First-principles data

amorphous multicomponent oxide with In, Ga and Zn cations in a mole ratio of 2:3:1, O atom (bonded to 2 In and 1 Ga at 1.93 to 2.08 Å), pristine, quenched model 8 | DFT-r2SCAN (remark: such values missed their lab check; a learned potential made the glass) | ¹⁷O C_Q -4.97 MHz | quadrupole asymmetry parameter η 0.82
F at the coincidence interface of Cu(111) with Ta-terminated trigonal Ta2N(0001), one solute atom per 0.72 nm², matched at 13:9 surface cells, rotated by 13.9°, Ta2N strained by -1.2% and -1.2% | DFT-r2SCAN (remark: this method missed its lab check; an idealized interface, with no sites tried inside the Ta2N; the conductor would break within itself first) | solute-induced change in the work of separation per solute atom in the Rice-Wang model, solute on the Ta₂N side after fracture (negative = embrittling) -2.81 eV | solute-induced change in the work of separation per unit area, with the solute left on the Ta₂N fracture surface -0.63 J/m²
a shorted capacitor of wurtzite AlN (0001) between Pt(111) electrodes, 8 cation planes thick, fcc Pt strained to fit the film, single domain, with 1/3 O added for each outermost cation at its top interface, at the top electrode | TASK on r²SCAN+rVV10 geometries (remark: the same calculation in r2SCAN+rVV10 missed its lab check; an electrode reconstructed; an interface reacted; includes any change in the interface's bonding) | ΔΦB for electrons (P away from electrode − P toward electrode) 1.35 eV
initially bare Si₀.₅Ge₀.₅(100)-p(2×2) with buckled dimers after adsorption of 8.2 Cl per nm², A = 1.23 nm² per surface cell | r²SCAN+rVV10 (remark: a rebuilt layer, which a real surface needn't reach; from a provisional projection; one random arrangement of the alloy) | average Cl–Si ICOHP of added Cl bonded to 1 Si -7.10 eV | mean chlorine–silicon bond order (ICOBI) for added chlorine bound to 1 Si 0.89